Computed values

compound & space group & case & theory & remark & quadrupole coupling eQVzz/h of ¹⁷O [MHz] & net spin on the atom (in its Voronoi cell) [electrons] \\
\hline
monoclinic hafnium(IV) oxide & P2_1/c & indium substitutional on hafnium (In_Hf), charge 0, spin 1/2, about C1 symmetry, nucleus: O with 3 Hf at 2.16 to 2.25 Å and 1 In at 2.22 Å, 2.62 Å from the atom with the most spin & r2SCAN on HSE06 geometries & a lower, rearranged state exists & -1.25 & 0.023 \\